{"formula": "α-aluminum oxide", "sg": "R-3c, #167", "case": "Y dopant on an Al site adjacent to an Y dopant on an Al site, charge +1, spin 1/2, about C1 symmetry, nucleus: Al with 6 O at 1.82 to 2.01 Å, 2.01 Å from the atom with the most spin", "xc": "HSE06 hybrid DFT", "²⁷Al C_Q [MHz]": 6.82, "asymmetry parameter η": 0.66, "integrated spin magnetization in the atom's Voronoi volume [electrons]": 0.002, "integrated s spin density inside the atomic PAW sphere [electrons]": -0.001, "d-projected spin magnetization within the atom's PAW sphere [electrons]": 0.002}
{"formula": "2H-aluminum nitride", "case": "Mn dopant on an Al site, charge 0, spin 2, about C3v symmetry, nucleus: Al with 4 N at 1.89 to 1.90 Å, 3.06 Å from the atom with the most spin, mean of 3 alike", "xc": "r²SCAN on HSE06 geometries", "²⁷Al C_Q [MHz]": 1.80, "integrated spin magnetization in the atom's Voronoi volume [electrons]": 0.003}